DFT results

With r²SCAN+DMFT at 600 K with a fixed double counting, we obtain for Rh5Co3 (No. 187) (double counting: fixed, bands: r2scan, kelvin: 600) a proportion of states on the magnetic ions at the poorer edge of the DMFT band gap, defined as 0 if the gap is absent or set by a broad band of 0.00 %.

Calculations on ScCu5O4 (No. 14) with r2SCAN yield a calculated Eg of 0.64 eV.

Calculations on Cu3Co2La (No. 191) (double counting: fixed, bands: pbesol, kelvin: 600) with PBEsol+DMFT at 600 K with a fixed double counting, paramagnetic yield a DMFT spectral gap in the paramagnetic state of 0.0 eV, a DMFT mass enhancement of 2.28, a DMFT Sommerfeld coefficient per mole of formula units of 66.5 mJ/(mol K²), a max. long-lived local moment mz (DMFT, PM phase) of 0.79 Bohr magnetons and a largest instantaneous local magnetic moment along one axis from DMFT of 1.56 Bohr magnetons.

Calculations on RhN3O6 (No. 148) with HSE06 yield a calculated Eg of 4.56 eV.